Simulation summary

With PBEsol ΔSCF on r²SCAN+rVV10 geometries, we obtain for a surface Rh atom (bonded to 9 Rh, and to Cl and Ta of the adsorbate; 0.1 Å above the adsorbate-free surface's top heavy atom; one of 2 alike) beside the adsorbed product of the step TaCl5 → TaCl4* + Cl* on clean Rh(111) surface (coverage 1.01 per nm²) (remark: its lab check passed, but had no case like this; the product may have lower forms) a Rh 3d5/2 core-level binding energy (CLBE, Fermi-level reference, aligned to one measured peak) of 306.95 eV and an E_B(Rh 3d5/2) − E_B(substrate Rh 3d5/2) of -0.27 eV.